Calculated properties

CaO (space group Fm-3m), (211) surface, 15.6 Å slab, relaxed in the 1×1 cell, cut between atomic planes 0.98 Å apart, with Ca and O outermost on both sides, for the Ca atom 1.40 Å below the outermost atom by r²SCAN => outward displacement from the bulk site 0.00 Å, lateral displacement from the bulk site 0.09 Å, Bader charge 1.54 e, shortest Ca-O distance 2.294 Å